Calculated properties

Task: estimate the DFT (PBE) result for a (110)-oriented surface of B1 AgCl (film thickness 9.6 Å) (remark: doubtful: it includes the strain energy of another functional's geometry).
Answer: surface energy 0.24 J/m2